At the PET-OMat-S (machine-learned potential) level, Mn2IrCu (Pmmm) (-2.4% uniaxial strain along [100]) shows an elastic strain energy of 5.044 meV/atom and a uniaxial stress (+ tensile, − compressive) of -5.514 GPa. According to SevenNet-l3i5 (machine-learned potential), WMoC (I-4m2) (+1.6% uniaxial strain along [110]) has an elastic strain energy of 1.846 meV/atom and a uniaxial stress (+ tensile, − compressive) of 2.907 GPa. At the Stillinger-Weber (force field) level, trigonal Hg2SeTe (P3m1) (-2.4% [11-20] uniaxial strain) shows an elastic strain energy of 2.418 meV/atom and a uniaxial stress (+ tensile, − compressive) of -1.000 GPa. According to SevenNet-0 (machine-learned potential), monoclinic As2CrKS7 (C2) (+1.6% (001) biaxial strain) has an elastic strain energy of 1.819 meV/atom and a direction-averaged in-plane stress σ_ip (positive for tension) of 0.660 GPa. According to PET-OMat-S+D3(BJ) (machine-learned potential), rhombohedral BiSb3Te6 (R3m) (-1.2% [1-100] uniaxial strain) has an elastic strain energy of 0.539 meV/atom and a uniaxial stress (+ tensile, − compressive) of -0.420 GPa. At the GGA-PBE level, tetragonal GaInTe2 (I4/mcm) (+3.6% biaxial (001) strain at constant perpendicular cell length) shows an elastic strain energy of 10.17 meV/atom and a direction-averaged in-plane stress σ_ip (positive for tension) of 1.309 GPa. According to PET-MAD-S 1.6+D3(BJ) (machine-learned potential), YLuO3 (R3c) (+1.5% uniaxial strain along [11-20], other dimensions held) has an elastic strain energy of 2.599 meV/atom and a uniaxial stress (+ tensile, − compressive) of 3.936 GPa. At the GFN1-xTB (tight binding) level, trigonal Ge2SiSn (P3m1) (+3% biaxial (0001) strain at constant perpendicular cell length) shows an elastic strain energy of 19.11 meV/atom and a direction-averaged in-plane stress σ_ip (positive for tension) of 3.654 GPa. At the r²SCAN level, rhombohedral GaO3Sc (R32) (+2.4% biaxial (0001) strain at constant perpendicular cell length) shows an elastic strain energy of 19.00 meV/atom and a direction-averaged in-plane stress σ_ip (positive for tension) of 11.29 GPa. At the revTPSS level, InAlN2 (R3m) (+1.6% uniaxial strain along [0001], other dimensions held) shows an elastic strain energy of 3.057 meV/atom and a uniaxial stress (+ tensile, − compressive) of 5.338 GPa. According to MACE-MPA-0+D3(BJ) (machine-learned potential), monoclinic LuO8ScTa2 (P2) (-2.25% (001) biaxial strain) has an elastic strain energy of 10.90 meV/atom and a direction-averaged in-plane stress σ_ip (positive for tension) of -6.629 GPa. At the WC level, rhombohedral Al2GaInSe6 (R3) (+1% [11-20] uniaxial strain) shows an elastic strain energy of 0.554 meV/atom and a uniaxial stress (+ tensile, − compressive) of 0.875 GPa. At the PBE+D3(BJ) level, rhombohedral Bi2Se3 (+3% (0001) biaxial strain) shows an elastic strain energy of 12.26 meV/atom and a direction-averaged in-plane stress σ_ip (positive for tension) of 2.268 GPa. According to SevenNet-0 (machine-learned potential), alpha-AlLiO2 (R-3m) (+2% (0001) biaxial strain) has an elastic strain energy of 8.327 meV/atom and a direction-averaged in-plane stress σ_ip (positive for tension) of 7.707 GPa. According to CHGNet 0.3.0 (machine-learned potential), trigonal Mn8SiZr3 (P3m1) ([0001] axis strained by +2.4%, remaining dimensions unchanged) has an elastic strain energy of 5.852 meV/atom and a uniaxial stress (+ tensile, − compressive) of 5.464 GPa. According to GGA-PBEsol, tetragonal Br4Cd3F2 (I4/mmm) (+1.6% (001) biaxial strain) has an elastic strain energy of 2.942 meV/atom and a direction-averaged in-plane stress σ_ip (positive for tension) of 0.954 GPa.